[r²SCAN with half a core hole] amorphous In-Ga mixed oxide with a molar In-to-Ga ratio of 1:2, O atom (neighbours Ga at 1.86 Å (which has 4 O), In at 2.06 Å (4 O), In at 2.14 Å (5 O)), defect-free, melt-quenched sample 8, broadened by 1 eV, energy scale aligned to the experimental peak of ZnO (remark: such values missed their lab check; a learned potential made the glass): O K-edge absorption threshold (taken at a cross-section of 0.25 Mb) = 531.77 eV, center of gravity of the O K-edge absorption from 528 to 548 eV = 538.60 eV, 1st peak energy in O K-XANES (of 3 peaks) = 533.3 eV, O K-edge NEXAFS peak energy (2nd peak out of 3) = 537.0 eV, energy position of peak 3 of 3 in the O K-edge absorption spectrum = 540.5 eV
[r²SCAN+rVV10] NH₂ over fluorinated c-In₂O₃(111) (bixbyite, 10.1 F per nm²), molecular adsorption, coverage 0.56 nm⁻² (remark: a self-trapped state could be lower; the gap nearly closes, so it's sensitive to the cell and method; one of several forms of this termination; a bond of the surface opens): nonlocal vdW term of the adsorption energy = -0.17 eV, zero-point energy change upon adsorption (ΔZPE) = 0.28 eV, maximum harmonic frequency of the adsorbate = 3470 cm⁻¹
[BEEF-vdW on rev-vdW-DF2 geometries] bare Ni(111) surface, ordered monolayer of the phosphonic acid C8H19O3P (R-PO(OH)2 → RPO3* + H2, R = octyl) (remark: this kind of calculation missed its lab check): surface coverage that minimizes the energy per molecule (out of 3.21, 3.85 and 4.81) = 3.21 molecules/nm²
[r²SCAN] SiC in P6₃mc, #186, B interstitial at a threading edge dislocation, 4H, Burgers vector b = 1/3⟨11-20⟩, dislocation line ∥ [0001], (1-100) glide plane, most stable core found, one defect every 10.1 Å along the dislocation (remark: this method missed its lab check in Si; may not be converged with the cell's size; a better reconstructed core would probably bind less): dislocation binding energy for a Fermi level 0.69 eV above the valence band maximum, positive if attractive = 8.09 eV, dislocation binding energy for a Fermi level 1.38 eV above the valence band maximum, positive if attractive = 9.01 eV
[r²SCAN] amorphous InGaZnO_x (In/Ga/Zn molar ratio 2/1/1), Ga atom (with a share of the trapped electrons; neighbours O at 1.85, 1.90 and 1.90 Å; nearest metal Ga at 2.43 Å; 1.11 Å from the defect) at an O vacancy (charge 0; the missing O was bonded to 1 In and 2 Ga; nearest metals Ga at 1.1 Å, Ga at 1.7 Å, In at 2.6 Å, In at 3.0 Å and Zn at 3.3 Å) (remark: not checked against measurements; a learned potential made the glass; with the core hole its sign may differ): initial-state Ga 1s core-level shift (CLS) from the mean Ga binding energy in the defect-free film = -0.05 eV, ΔEB(Ga 1s, initial state) with respect to the same site in the defect-free cell = 0.25 eV
[GGA-PBEsol] HfO₂ + 12.5 at.% Ti (cation basis), orthorhombic Pbca, antipolar, epitaxially strained to the (111) plane of the polar phase at 0% biaxial strain, in its own lowest-energy orientation, single Hf₂₈Ti₄O₆₄ SQS (remark: not checked against measurements): energy above the polar Pca2_1 film = -11.8 meV per formula unit
[r²SCAN] TiSi in Pnma, #62, Re hopping between interstitial positions, lattice constants b < c < a: QB(Re, TS) from Bader charge analysis = -1.27 e, transition-state rhenium magnetic moment = 0 Bohr magnetons, relaxation volume ΔV_rel at the transition state = 24.4 Å3, d_min(Re-Ti) at the TS = 2.11 Å, d_min(Re-Si) at the TS = 2.33 Å
[ωB97M-V/C-PCM//B3LYP-D4] aqueous Ge–Ge bond scission in the Ge model cluster Ge(GeH₃)(OH)₂–GeH₃ by HF, reactants plus 2 explicit H2O, etchant conc. 1 M, direct non-adduct route (remark: this method missed its lab check; ωB97M-V's barriers for Ge and SiGe are far above those from measured etch rates): overall free-energy barrier ΔG‡ (25 °C, largest climb from the reactants or any earlier minimum) = 149.8 kJ/mol, log10 of the per-bond transition state theory rate in s⁻¹ at 25 °C in 1 M etchant = -13.4
[HSE] sphalerite ZnTe, Pt atom occupying a Zn lattice site: emission linewidth at 300 K for electron capture by the 0 charge state = 0.24 eV
[r²SCAN+rVV10] hydroxylated α-Al2O3(0001), with 15.3 bridging OH per nm², band of the bend of OH bonded to two Al (the 2nd highest in wavenumber of 3 such; one mode per cell) at the reacting site after the step O-H* + SiPh(OMe)3 → O-SiPh(OMe)2* + MeOH, 1.4 nm² cell (remark: not checked against measurements; the product may have lower forms): per-cell infrared absorption intensity for light polarized normal to the surface = 27 km/mol
[LAK on r²SCAN geometries] amorphous InGaZnO_x (In/Ga/Zn molar ratio 3/2/1), O atom (bonded to 3 In and 1 Ga; to 4 In without the defect; 1.91 Å from the defect) at an O vacancy (charge +2; the missing O was bonded to 1 In and 2 Ga; nearest metals In at 2.3 Å, Ga at 2.3 Å, Ga at 2.4 Å, In at 2.9 Å and In at 3.4 Å) (remark: such values missed their lab check; a learned potential made the glass; includes a lasting rearrangement of the glass): ¹⁷O quadrupole coupling constant (C_Q) = -2.44 MHz
[r²SCAN+rVV10] bilayer of MoSiGeN4 (N-Ge-N-Mo-N-Si-N from the bottom) on MoSi2N4 in AbBcBbA CaAbAaC stacking, stacking written from the bottom layer up, anion sites capitalized, lattice mismatch fully accommodated by strain (remark: not checked against measurements): absolute Γ-point VBM position (referenced to the vacuum above) = -4.891 eV, layer 1 character of the valence-band maximum (bottom layer = 1) = 98 %, layer 2 character of the valence-band maximum (bottom layer = 1) = 2 %, K-point conduction-band minimum (CBM) measured from the upper-surface vacuum level = -3.679 eV, contribution of layer 1 from the bottom to the conduction band minimum = 0.00 %, contribution of layer 2 from the bottom to the conduction band minimum = 100 %
[binary-encounter-Bethe (BEB) theory on G0W0 levels//ωB97X-D3(BJ)] gaseous RuH3, name: ruthenium trihydride (remark: not checked against measurements): total electron ionization (EI) cross-section maximum = 8.27 Å², electron kinetic energy at the ionisation cross-section peak (E_peak) = 68 eV
[harmonic transition-state theory on optB88-vdW//rev-vdW-DF2] Langmuir–Hinshelwood step cyclo[C(O)CH₂CH₂CCHCH₂CH₂CH](a) + O(a) → cyclo[C(O)CCH₂CH₂CHCCH₂CH₂](a) + OH(a) over Pt(111) (remark: the same calculation in rev-vdW-DF2 missed its lab check on barriers): lg(kf/s⁻¹) at 200 °C, site-normalised, unit coverages = 3.2, lg(kf/s⁻¹) at 300 °C, site-normalised, unit coverages = 4.9, lg(kf/s⁻¹) at 400 °C, site-normalised, unit coverages = 6.1, log10 of the reverse rate coefficient in s⁻¹ per surface site at 300 °C, for unit coverages of the reacting species = 4.6
[PBE0-D3(BJ)//ωB97X-D3(BJ)] vapor-phase reaction Cp₂WH₂ + SiCl₄ ⟶ Cp₂W(H)Cl + SiHCl₃ (remark: not checked against measurements): molar reaction enthalpy ΔrH at T = 298 K = 22.3 kJ/mol
[HSE] N_O near the a-HfO₂/a-InGaZn₄O₇ interface, at a depth of 1.9 Å in amorphous InGaZn₄O₇ from interface 2, with 1 Ga, 1 In and 2 Zn nearest neighbors (remark: one site in one model; a metastable level; the glass itself may hold the carrier; a nearby site is lower; a lower state of another sort isn't counted; includes a wider rearrangement of the stack; not converged with the cell's size; this method missed its lab check): +5/+4 CTL referenced to the VBM of amorphous InGaZn₄O₇ = 2.15 eV, (+5/+4) charge transition level below the CBM of amorphous InGaZn₄O₇ = 0.32 eV, +5/+4 CTL referenced to the VBM of amorphous HfO₂ = 2.17 eV, (+5/+4) charge transition level below the CBM of amorphous HfO₂ = 3.38 eV, +4/+3 CTL referenced to the VBM of amorphous InGaZn₄O₇ = 1.84 eV, (+4/+3) charge transition level below the CBM of amorphous InGaZn₄O₇ = 0.63 eV
[r²SCAN+rVV10] Ge(111) with a full top-site Cl termination (one Cl per top Ge atom) after adsorbing 6.4 Cl per nm², surface area of 1.25 nm² per cell (remark: a rebuilt layer, which a real surface needn't reach): avg. Bader partial charge, added Cl on 1 Ge = -0.51 e, r(Cl-Ge), average bond length for added Cl atoms bonded to 1 Ge = 2.150 Å
[HSE] interstitial O near the Al₂O₃/GaN(0001) interface, 5.9 Å into the GaN from interface 1, the Ga face, (0001), of GaN against Al2O3, bonded to 4 Ga at charge +2, bonded to 3 Ga + 1 N at charge 0 (remark: one site in one model): total spin magnetization in charge state 0 = 0.00 Bohr magnetons, shortest bond length of the O atom, to N, charge state 0 = 1.433 Å, IAO atomic charge of O for the defect in charge state 0 = -0.50 e
[r²SCAN ΔSCF] amorphous In-Ga oxide (In:Ga = 1:5), metal atom (of those within 4 Å) whose 1s level changes most at an O vacancy (charge +2) (remark: not checked against measurements; a learned potential made the glass; without the cell's charged background, about 0.2 eV higher per unit of positive charge; some sites aren't minima in HSE06; most sites include a lasting rearrangement of the glass): mean In 3d core-level binding-energy shift over 6 In sites (relative to the In mean in the defect-free film) = 0.41 eV, lowest In 3d binding energy shift among 6 In sites with respect to the In average in the defect-free film = 0.10 eV, In 3d core-level binding energy shift relative to the In average in the defect-free film (maximum over 6 sites where the atom is In) = 0.64 eV
[r²SCAN+rVV10] aminated m-HfO₂(001) with 3.8 bridging NH₂/nm² and 3.8 bridging OH/nm², C atom (in C7H5CoO2; bonded to O and Co) of reacted CoCp(CO)2 (turned into C7H7CoNO2 (with NH2 from the slab, on Hf)), adsorbed at a surface density of 0.95 × 10¹⁴ per cm² (remark: the surface is metastable, as it has a lower form; other products may be lower): d_C-O = 1.18 Å, d_C-Co = 1.67 Å, height above the topmost non-hydrogen atom of the adsorbate-free surface = 1.5 Å
[harmonic transition-state theory on r²SCAN+rVV10//rev-vdW-DF2] reaction Mo(CH2CHCH2)Cp(CO)2* → MoCp(CO)2* + CH2CHCH2* on Mo(110) precovered with 9.1 CO per nm², in-plane cell area 1.75 nm² (remark: the same calculation in rev-vdW-DF2 missed its lab check on clean surfaces' barriers; the barrier may be far too high, as the path may not begin at the reactant's lowest pose; any barrier to entering the layer is left out; may be too fast, as any rise to the separated fragments isn't counted): log10 of the reactive sticking coefficient at 300 °C, neglecting site blocking by the layer = 0.0
[GGA-PBEsol] polar orthorhombic (Pca21) HfO2 with La on 6.25% of the cation sites and Nb on 6.25% of the cation sites, clamped to the polar phase's (001) plane at 0% biaxial strain, in its own lowest orientation, one quasi-random Hf28La2Nb2O64 cell (remark: not checked against measurements): energy above the polar Pca2_1 film = 0.0 meV per formula unit
[HISS + one-dimensional multiphonon theory with HSE06 coupling] diamond cubic Si, Fe interstitial adjacent to a substitutional Ga dopant, total spin moment of 4 μB in the +1 charge state and 3 μB in the 0 charge state (remark: the carrier changes its orbital on the way; from an extrapolated curve; other routes probably dominate; such values missed their lab check badly, and real capture can be far faster): direct nonradiative multiphonon hole capture cross section at T = 300 K, initial charge state 0 = 3.4e-19 cm²
[DD-r²SCAN + one-dimensional multiphonon theory with HSE06 coupling] wurtzite GaN in P63mc, Sn on Ga's site next to interstitial H, net spin 1 μB at charge +1 and 0 μB at charge 0, in a metastable form at charge +1 (remark: one charge is never the lowest (negative U); such values missed their lab check badly, and real capture can be far faster): direct nonradiative multiphonon hole capture cross section at T = 300 K, initial charge state 0 = 7.9e-17 cm²
[rev-vdW-DF2] (101) surface of α-cristobalite SiO₂ with 4.9 Q³ silanols/nm², band of the O-H stretch of OH bonded to Hf (the lower in wavenumber of 2 such; one mode per cell) at the reacting site after the step O-HfCl2(OH)* + H2O → O-HfCl(OH)2* + HCl (earlier: HfCl4 binds at O-H and loses Cl as HCl, then H2O replaces the grafted group's Cl with OH, releasing HCl), in-plane cell area of 1.6 nm² (remark: the product may have lower forms): average length of the stretching bonds = 0.972 Å
[PBE0-D3(BJ) on r²SCAN+rVV10 geometries] glassy TiSi₂O₆, one Kr atom, at one cell's bottleneck, in a ring of 3 Ti, 4 Si and 7 O atoms, centred 2.19 Å from the nearest atom of the undisturbed glass, closest contact Kr to O 2.66 Å (remark: not checked against measurements; a learned potential made the glass; counted from a lower form of the glass): migration energy Em (deepest site to the peak of the lowest-barrier path across the glass) = 1.91 eV
[optB88-vdW//rev-vdW-DF2] reaction Ir(hfac)(CO)2(g) + O2(g) → Ir(s) + CF3CHO(g) + 3/2 CF2O(g) + 7/2 CO(g), hfac: hexafluoroacetylacetonate (remark: this method missed its lab check, putting depositions too far uphill): electronic energy change of the reaction, ΔE = -0.47 eV, Gibbs free energy of reaction at 200 °C and 1 bar partial pressure of each gas = -3.96 eV, Gibbs free energy of reaction at 300 °C and 1 bar partial pressure of each gas = -4.62 eV, Gibbs free energy of reaction at 400 °C and 1 bar partial pressure of each gas = -5.27 eV
[PBEsol (partly with r²SCAN force constants) + T-matrix and Boltzmann transport] wurtzite AlN, W atom occupying an Al lattice site, q = +2, 1 unpaired spin, defect density 1e20 cm⁻³, without phonon-carrier scattering (remark: the same calculation in r2SCAN missed its lab check on dopants that give free carriers; leaves out scattering by the defect's spin or reorientation; from a small supercell, whose images affect the defect strongly; the force constants are rough; sensitive to a small gap between the defect's levels): avg. phonon-defect scattering rate (ΔM only, f = 2 THz) = 9.1 ns⁻¹, avg. phonon-defect scattering rate (ΔM only, f = 3 THz) = 190 ns⁻¹, avg. phonon-defect scattering rate (ΔM only, f = 4 THz) = 420 ns⁻¹, avg. phonon-defect scattering rate (ΔM only, f = 6 THz) = 72 ns⁻¹, avg. phonon-defect scattering rate (ΔM only, f = 8 THz) = 65 ns⁻¹, avg. phonon-defect scattering rate (ΔM only, f = 12 THz) = 72 ns⁻¹
[r²SCAN+rVV10] single gold adatom on ruthenium (0001) subjected to 1.5% in-plane biaxial compression: shortest adatom–Ru bond length at the global-minimum site = 2.68 Å, zad − z_top(clean) at the lowest-energy site = 2.18 Å, Bader charge q in the most favorable site = -0.25 e, magnitude of the adatom's Hirshfeld magnetic moment (spin only) at the lowest-energy site = 0.00 Bohr magnetons
[GGA-PBEsol] amorphous InGaZnO4 with 6.9 OH per nm², band of the O-H stretch of OH bonded to two Zn (mixed with the O-H stretch of OH bonded to Ga and In; one mode per cell) at the reacting site after the step O-H* + O-SiH3* → (O)2SiH2* + H2 (earlier: SiH3(NiPr2) binds at O-H and loses NiPr2 as HNiPr2), 1.2 nm² cell (remark: such values missed their lab check in r2SCAN+rVV10; one small patch, and a learned potential made the glass; the product may have lower forms): ω_harm = 3649 cm⁻¹
[r²SCAN] monoclinic Ga₂O₃, vacancy on the O sublattice adjacent to a Ca atom occupying a Ga lattice site, O site with 3 Ga neighbours at a mean 1.91 Å and Ga site with 6 O neighbours at a mean 2.00 Å, magnetic moment 1 μ_B at q = 0 and 0 μ_B at q = -1, metastable configuration at q = -1 (remark: one charge is never the lowest (negative U); such energies were too low in their lab check): vertical optical transition energy for electron ionization at q = -1 = 2.02 eV
[ωB97M-V//ωB97X-D3(BJ)] reactant complex of the gas-phase abstraction Mo((CH3)3CN)2Cl2 + OH → Mo(CH3C(CH2)(CH3)N)((CH3)3CN)Cl2 + H2O, doublet spin state (remark: not checked against measurements): enthalpy relative to the separated reactants at 298 K = -117.2 kJ/mol